Simulation summary

At the PBEsol level, hexagonal silver aluminate (P63/mmc) (under uniaxial strain of +3% in the [0001] direction) shows a ΔE vs. the undeformed cell of 13.26 meV atom⁻¹ and a uniaxial stress (+ tensile, − compressive) of 12.84 GPa.

According to PBEsol, orthorhombic La4O4TeS (Cmmm) (+0.8% (100) biaxial strain) has a ΔE vs. the undeformed cell of 1.188 meV atom⁻¹ and a ⟨σ∥⟩ (tension positive) of 1.149 GPa.

According to PBEsol, monoclinic zinc tungstate (+2% [010] uniaxial strain, lateral dimensions fixed) has a ΔE vs. the undeformed cell of 2.669 meV atom⁻¹ and a uniaxial stress (+ tensile, − compressive) of 3.772 GPa.

At the PET-OMat-S (machine-learned potential) level, orthorhombic Sr2Ru2NiIrAs4 (C222) (-3.6% biaxial strain parallel to (010), zero out-of-plane strain) shows a ΔE vs. the undeformed cell of 37.00 meV atom⁻¹ and a ⟨σ∥⟩ (tension positive) of -9.051 GPa.

According to PET-OMAD-S (machine-learned potential), orthorhombic ScGaAl2N4 (Pmm2) (-1% (001) biaxial strain) has a ΔE vs. the undeformed cell of 1.489 meV atom⁻¹ and a ⟨σ∥⟩ (tension positive) of -2.129 GPa.

At the r2SCAN level, M'-yttrium tantalate (shear strain of +4.5% between the [010] and [100] directions) shows a ΔE vs. the undeformed cell of 5.743 meV atom⁻¹ and a shear component of the stress tensor of 3.315 GPa.

According to PBEsol, 2H-SiGe (+2.4% biaxial strain parallel to (0001), zero out-of-plane strain) has a ΔE vs. the undeformed cell of 15.15 meV atom⁻¹ and a ⟨σ∥⟩ (tension positive) of 4.521 GPa.

According to EAM (force field), trigonal Co2AgAl (P3m1) (under uniaxial strain of -1% in the [1-100] direction) has a ΔE vs. the undeformed cell of 0.551 meV atom⁻¹ and a uniaxial stress (+ tensile, − compressive) of -1.253 GPa.

According to PBEsol+SOC, Fr2AgAsCl6 (Fm-3m) (+2.4% biaxial strain in the (001) plane) has a ΔE vs. the undeformed cell of 4.053 meV atom⁻¹ and a ⟨σ∥⟩ (tension positive) of 0.944 GPa.

At the r2SCAN level, orthorhombic Li3ClI2 (Imm2) (+0.75% (001) biaxial strain) shows a ΔE vs. the undeformed cell of 0.156 meV atom⁻¹ and a ⟨σ∥⟩ (tension positive) of 0.116 GPa.

At the PET-MAD-S 1.6 (machine-learned potential) level, rhombohedral Na4ZnAs2 (R-3m) (-0.8% (0001) biaxial strain) shows a ΔE vs. the undeformed cell of 0.528 meV atom⁻¹ and a ⟨σ∥⟩ (tension positive) of -0.386 GPa.

According to r2SCAN, rhombohedral MgZnO2 (R3m) (+3.6% (10-10) biaxial strain) has a ΔE vs. the undeformed cell of 18.62 meV atom⁻¹ and a ⟨σ∥⟩ (tension positive) of 7.024 GPa.

At the PET-MAD-S 1.6 (machine-learned potential) level, brownmillerite Sr2In2O5 (Ima2) (under uniaxial strain of +0.8% in the [100] direction) shows a ΔE vs. the undeformed cell of 0.317 meV atom⁻¹ and a uniaxial stress (+ tensile, − compressive) of 0.819 GPa.

According to r2SCAN, orthorhombic BaSr2CaSe4 (Cmmm) (+1.5% biaxial strain parallel to (010), zero out-of-plane strain) has a ΔE vs. the undeformed cell of 4.807 meV atom⁻¹ and a ⟨σ∥⟩ (tension positive) of 1.585 GPa.

At the PBEsol level, rhombohedral ScGa2Al2N5 (R3m) (+0.5% (0001) biaxial strain) shows a ΔE vs. the undeformed cell of 0.715 meV atom⁻¹ and a ⟨σ∥⟩ (tension positive) of 1.966 GPa.

According to LDA, tetragonal SnGe3Si6 (I-4m2) (under uniaxial strain of -2% in the [110] direction) has a ΔE vs. the undeformed cell of 2.967 meV atom⁻¹ and a uniaxial stress (+ tensile, − compressive) of -2.188 GPa.